With DFT-r2SCAN, we obtain for Ir1 Ni4 Ti5 (P4/mmm, #123) a wavelength at the reflectance minimum of 610 nm and a R at the reflectance dip of 38 %.